compound  symmetry  system  theory  longest F–X distance (X = first-shell neighbor) [angstrom]  volumetric change [%]
Ag5F3I2  Immm  external pressure of 4.5 GPa  PBE+D3(BJ)  2.633  -6.880